Simulation summary

Crystal; Symmetry; System; Functional; Remark; Result; measured
monoclinic HfTi2Zr3N4; Cm, monoclinic; -; PET-OMat-S (machine-learned potential); -; heat of formation -1.39 eV atom⁻¹; -
trigonal NbSiC2; P3m1, trigonal; (11-20) slab, film thickness 4.8 Å; PBE; -; "nearest-neighbor distance averaged over all atoms 1.892 Å; geometric slab thickness excluding atomic radii 3.346 Å; shortest interatomic distance 1.814 Å"; -
CdSnSb2; I-42d; under +0.75% of biaxial strain in the (001) plane; PBEsol; -; "unit cell dimension a 6.545 Å; c lattice constant 12.77 Å"; -
rutile (TiO2); -; (1 1 0) slab, film thickness 6.4 Å; rigid-ion Morse (force field); -; specific surface energy 1.54 J/m^2; TiO2 (rutile, P42/mnm): mean surface energy 2.2 J/m² (anhydrous surface)
rhombohedral Ga3AlO6; R3, rhombohedral; substitutional Ge impurity at the Ga site (site 1 of 3), 1/12 substitution; MACE-MPA-0 (machine-learned potential); -; substitution energy 1.08 eV; -
Mo3Se5S; -; nanosheet; AM05; doubtful; E_vac − E_CBM 3.99 eV; -
monoclinic Co2GeSi; P2_1, monoclinic; (1 0 0) slab, film thickness 17.9 Å; PBEsol; -; "nearest-neighbor distance averaged over all atoms 2.316 Å; geometric slab thickness excluding atomic radii 16.60 Å; shortest interatomic distance 2.263 Å"; -
LiAg; -; (110) film, about 13 Å thick, with Ti for the outermost Li; r²SCAN; -; "spin polarisation in the vicinity of the Fermi level 37.84 %; max. atomic spin moment ms 1.424 Bohr magnetons"; -